Calculated properties

HSE06 gives orthorhombic Cs2LiGaP2 in Ibam, #72 (remark: The free layer's ionisation energy lies outside the usual range, so it may be wrong) a calculated monolayer bandgap E_g of 0.61 eV.
HSE06 gives monoclinic PdTeSe4 in C2/m, #12 a calculated monolayer bandgap E_g of 0.48 eV.
HSE06 gives triclinic Sr(ClO4)2·4H2O in P-1, #2 a calculated monolayer bandgap E_g of 7.73 eV.
HSE06 predicts that monoclinic Al2Te5 in C2/m, #12 has a calculated monolayer bandgap E_g of 1.92 eV.
HSE06 predicts that AuTeI in P21/c has a calculated monolayer bandgap E_g of 1.67 eV.
HSE06 predicts that PdSnS4 in C2/m has a calculated monolayer bandgap E_g of 1.66 eV.
HSE06 gives trigonal HfZr2Se6 in P-31m, #162 a calculated monolayer bandgap E_g of 1.21 eV.
HSE06 predicts that tetragonal GdOAt in P4/nmm, #129 has a calculated monolayer bandgap E_g of 3.82 eV.